Computed values

PBE+D3(BJ) gives Ga₂Tl₂SSe₃ [No. 156] a formation enthalpy of -0.3 eV per atom.
LDA gives tetragonal ZrO₂ (remark: doubtful: it includes the strain energy of another functional's geometry) a formation enthalpy of -3.8 eV per atom. In experiments on ZrO2 (α, monoclinic, P21/c), the formation enthalpy is -263.04 kcal/mol (single crystal, 298.15 K).